formula  method  result
(21-30) Ru GB with O solute in interstitial void 1  r²SCAN (VASP, on a learned potential's structure, cutoff ev: 450, mesh ang: 32, semicore: True)  per-defect segregation energy -2.27 eV
Σ = 5 (310) CSL boundary in Mo containing one tight-site vacancy per 3-fold cell  r2SCAN  per-defect segregation energy -0.542 eV; grain-boundary energy γGB 2.68 J/m²; grain-boundary free volume 0.449 angstrom; specific grain boundary resistance 0.869 fΩ m²